First-principles data

La6C2NSe3 in C2/m was studied in r²SCAN, where its L* equals 55, its a* value equals 3, its yellowness (b*) equals -5 and its CIELAB chroma C* equals 6.
Within r²SCAN, In3IrNa in Cmmm, orthorhombic is found to have a L* of 79, an a* value of -1, a yellowness (b*) of 1 and a CIELAB chroma C* of 1.
MoPd14Cu in P4/mmm was studied in r²SCAN, where its L* equals 87, its a* value equals 1, its yellowness (b*) equals 4 and its CIELAB chroma C* equals 4.
Within r²SCAN, CuNi2Ge4 in R-3m, rhombohedral is found to have a L* of 81, an a* value of 3, a yellowness (b*) of 0.00 and a CIELAB chroma C* of 3.
ThCoSiC in P4/nmm was studied in r²SCAN, where its L* equals 69, its a* value equals 3, its yellowness (b*) equals -3 and its CIELAB chroma C* equals 4.
Ir2YGe2 in I4/mmm, tetragonal was studied in r²SCAN, where its L* equals 72, its a* value equals 5, its yellowness (b*) equals 1 and its CIELAB chroma C* equals 5.
Within r²SCAN, GaGe2Si in I-42d is found to have a L* of 52, an a* value of 2, a yellowness (b*) of -17 and a CIELAB chroma C* of 17.
Within r²SCAN, AlZn2IrLa in Imm2, orthorhombic is found to have a L* of 80, an a* value of 2, a yellowness (b*) of 5 and a CIELAB chroma C* of 5.
Within r²SCAN, CuPt3Zr2Si4 in P-4m2, tetragonal is found to have a L* of 75, an a* value of 0.00, a yellowness (b*) of 1 and a CIELAB chroma C* of 1.
Within r²SCAN, PtLa2Ca in Cmcm, orthorhombic is found to have a L* of 82, an a* value of -4, a yellowness (b*) of 11 and a CIELAB chroma C* of 12.
MgHf2ZrRh4 in R-3m was studied in r²SCAN, where its L* equals 66, its a* value equals 6, its yellowness (b*) equals -5 and its CIELAB chroma C* equals 8.
Within r²SCAN, GaAg2Y in P6_3/mmc, hexagonal is found to have a L* of 73, an a* value of -2, a yellowness (b*) of -2 and a CIELAB chroma C* of 3.
Within r²SCAN, NiTiB4 in P6/mmm, hexagonal is found to have a L* of 74, an a* value of 1, a yellowness (b*) of 3 and a CIELAB chroma C* of 4.
D0c AlPt3 was studied in r²SCAN, where its L* equals 81, its a* value equals -1, its yellowness (b*) equals -4 and its CIELAB chroma C* equals 4.
Within r²SCAN, Pt2BaAs2 in C2/m, monoclinic is found to have a L* of 71, an a* value of 1, a yellowness (b*) of -1 and a CIELAB chroma C* of 1.
Within r²SCAN, Fe4Pd5Au in P4/mmm is found to have a L* of 82, an a* value of 1, a yellowness (b*) of 3 and a CIELAB chroma C* of 3.
Within r²SCAN, Ca2Pt2Ga3Sn in Cm is found to have a L* of 76, an a* value of 1, a yellowness (b*) of 1 and a CIELAB chroma C* of 1.
Within r²SCAN, Os2ReLa2B5 in C2, monoclinic is found to have a L* of 74, an a* value of -1, a yellowness (b*) of 3 and a CIELAB chroma C* of 3.
BiSnSc4Te2 in P2/m, monoclinic was studied in r²SCAN+rVV10, where its L* equals 70, its a* value equals 1, its yellowness (b*) equals 3 and its CIELAB chroma C* equals 3.
SrAu2Zn2 in I4/mmm was studied in r²SCAN, where its L* equals 87, its a* value equals 1, its yellowness (b*) equals -2 and its CIELAB chroma C* equals 2.
Within r²SCAN+rVV10, NiTiSnSe3 in P21/m is found to have a L* of 70, an a* value of -1, a yellowness (b*) of 0.00 and a CIELAB chroma C* of 1.
Ca2IrCdN in P4/mmm was studied in r²SCAN, where its L* equals 77, its a* value equals 0.00, its yellowness (b*) equals 0.00 and its CIELAB chroma C* equals 0.00.
Zn2IrSr2 in C2/m, monoclinic was studied in r²SCAN, where its L* equals 78, its a* value equals -3, its yellowness (b*) equals 1 and its CIELAB chroma C* equals 3.
Within r²SCAN, SrAu2Sn in Pnma is found to have a L* of 81, an a* value of 0.00, a yellowness (b*) of 3 and a CIELAB chroma C* of 4.